Ba3SrNb2O9 (space group P-3m1), As substituting for O (6-fold site), 1 in 18 by optB88-vdW (remark: doubtful: it includes the strain energy of another functional's geometry) => substitutional energy 6.59 eV
LaIrNi2 (space group R3m) by PET-OMat-S (machine-learned potential) => lowest optical phonon frequency at Γ (imaginary shown as negative) 50.81 cm⁻¹
CrKCs2Br6 (space group #225) by HSE12 => total magnetic moment per atom 0.30 μB/atom
Nb2PtTe6 (space group #12), 2D sheet, thickness of 2 layers by rVV10 => electron work function 4.76 eV
Al6OsReU4 (space group #164) by DFT (r2SCAN) (remark: doubtful) => average volume per atom 18.8 Å³/atom
Ga4Ca5SrP8 (space group #5) by DFT (r2SCAN) => hole effective mass (harmonic mean over directions) 0.332 m_0, enthalpy of mixing ΔH_mix from the C2/c end members Sr3Ga2P4 and Ca3Ga2P4 16.69 meV/atom
Al3CoRu2 (space group #164) by DFT-LDA => DOS within ~0.4 eV of E_F 0.742 states/eV per atom
Sn2SSe3 (space group #31), Vac_Sn× defect (next to 2 S and 4 Se), pure-element reservoirs, 24-atom supercell by vdW-DF (remark: doubtful: it includes the strain energy of another functional's geometry) => defect formation enthalpy ΔH_f 2.39 eV
InGeTe3 (space group #11) by DFT-LDA => average volume per atom 29.8 Å³/atom
MoTiZr2Se8 (space group #12) by r²SCAN+rVV10 => theoretical electronic band gap 0.00 eV
PbO2 (lead dioxide) (space group #58), (001) face, 8.5 Å thin film by MACE-MPA-0 (machine-learned potential) (remark: doubtful) => surface energy σ 1.22 J/m^2
CoPt3Ni2 (space group C2/m), (100) surface, 6.5 Å film by DFT-LDA => total magnetic moment per atom 0.75 μB/atom
La3Ba5S8 (space group #166), Sr_Ba defect (site 2 of 3), site fraction 1/10 by PET-OMAD-S (machine-learned potential) => substitutional energy -0.36 eV
Ga6P2AsSb3 (space group #1), Ga_i× defect, pure-element reservoirs, 24-atom supercell by optB88-vdW (remark: doubtful: it includes the strain energy of another functional's geometry) => defect formation enthalpy ΔH_f 1.87 eV
Al2InC (space group #194) by PET-OMAD-S (machine-learned potential) => ΔH_f 0.05 eV/atom
K2NaIrH6 (space group Fm-3m), (110) surface, 5.7 Å film by DFT (PBEsol) => ionization potential 3.94 eV
MoTa6 (space group #148), (10-10) face, 10.5 Å thin film by hybrid DFT (HSE06) => DOS within ~0.2 eV of E_F 0.833 states/eV per atom
ZrPd2Si2 (space group I4/mmm), neutral Zr vacancy, 25-atom cell by MS-PBEl => DOS within ~0.4 eV of E_F 0.546 states/eV per atom
In3Pd12Hf (space group #123), Li_Pd defect (site 2 of 5), site fraction 1/24 by HISS => DOS within ~0.4 eV of E_F 0.237 states/eV per atom
Mo2TaSi6 (space group #12), (001) face, 9.0 Å thin film by BEEF-vdW (remark: doubtful: it includes the strain energy of another functional's geometry) => surface energy σ 2.52 J/m^2
AgPt2Sc4 (space group #166), (10-11) face, 7.9 Å thin film by SevenNet-0 (machine-learned potential) => surface energy σ 1.06 J/m^2
ZnHg2S3 (space group #36), (010) face, 10.5 Å thin film by hybrid DFT (HSE06) => ionization potential 6.24 eV
CdNi4Lu (space group #216), Ni_Cd× defect, supercell size: 24 atoms by hybrid DFT (HSE06) => DOS within ~0.4 eV of E_F 0.531 states/eV per atom
NbTiY2Ge2 (space group #115) by DFT (r2SCAN) => DOS within ~0.4 eV of E_F 0.731 states/eV per atom